{"compound": "B2 Bi1 Ca3 Pd9", "space_group": "#164", "method": "r2SCAN", "absorption of a small sphere in water (400 to 700 nm) [μm²/μm³]": 24, "absorption of a small sphere in water (700 to 1350 nm) [μm²/μm³]": 5.6}